Computed values

crystal & symmetry & system & functional & result \\
\hline
YAuF6 & P4/ncc & - & r2SCAN+rVV10 & volume 13 Å³/atom \\
YAl3S6 & R-3m & - & r2SCAN+rVV10 & density 2.96 g/cm³; energy above competing phases 257 meV/atom; cohesive energy 4.71 eV/atom; states at Fermi level 0.25 per eV per atom \\
In & I41/amd & - & DFT (r2SCAN) & energy of formation 0.0 eV/atom \\
AgFe2OF5(121) & Pmma & - & r2SCAN+U & surface energy 0.6 J/m2 \\
CeCoB4(201) & Cmmm & - & DFT (r2SCAN) & surface energy 2.1 J/m2 \\
Ba4Be4Si19 & I-43m & element: Ba & r2SCAN, harmonic & root-mean-square displacement of Ba along one axis at 298 K by r2SCAN 0.093 Å \\
Y2ZnGeO6 & C2 & - & DFT (r2SCAN) & density 5.56 g/cm³; energy above competing phases 17 meV/atom; cohesive energy 5.91 eV/atom \\
bismuth orthophosphate (BiPO4) & Pnma & (101) slab & DFT (r2SCAN) & surface energy 0.5 J/m2 \\
MgMn2Rh2P4 & P21/c & - & r2SCAN+rVV10 & largest atomic moment 2.32 μB; magnetisation 0.00 T; size of the spin polarisation at Fermi level 0.00 %; lead of parallel spins over the best other order -44 meV per magnetic atom \\
BiIn3Te6 & P-31c & - & r2SCAN+rVV10 & energy of formation -0.3 eV/atom \\
MoCrRh5Pt & Amm2 & - & DFT (r2SCAN) & shear modulus 113 GPa; Young's modulus 297 GPa \\
LuFe4P2 & P42/mnm & spin-unpolarized & DFT (r2SCAN) & volume 12 Å³/atom \\
SrFe4Si2P2 & C2/m & - & DFT (r2SCAN) & energy of formation -0.3 eV/atom \\
Mg3Mo & P4/nmm & - & DFT (r2SCAN) & energy of formation 0.1 eV/atom \\
BaMn3Se4 & Ama2 & - & DFT (r2SCAN) & largest atomic moment 4.25 μB; magnetisation 0.00 T; lead of parallel spins over the best other order -160 meV per magnetic atom \\
NdFeTe3 & P4/nmm & - & r2SCAN+rVV10 & volume 29 Å³/atom \\
cubic BAs & F-43m & - & derived from diffusion Monte Carlo on cohesion (with LDA's fixed nodes) and from the RPA on formation and cohesion (on r2SCAN's orbitals) & shortfall of the RPA's cohesive energy 0.30 eV per atom \\
Nb2CoC2 & I4/mmm & - & DFT (r2SCAN) & shear modulus 166 GPa; Young's modulus 405 GPa \\
bixbyite nickelic oxide & - & - & r2SCAN+U & net moment 0.4 μB/atom \\
SiTe3 & Pna21 & - & DFT (r2SCAN) & net moment 0.0 μB/atom \\
Al3C2 & C2/m & - & DFT (r2SCAN) & volume 12 Å³/atom \\
SrNi5Si2P & Cmcm & - & DFT (r2SCAN) & density 6.27 g/cm³; cohesive energy 4.85 eV/atom; states at Fermi level 0.415 per eV per atom \\
Ga2ZrO3 & P21/c & - & DFT (r2SCAN) & energy of formation -2.4 eV/atom \\
W19MoSi4 & P4mm & - & DFT (r2SCAN) & net moment 0.0 μB/atom \\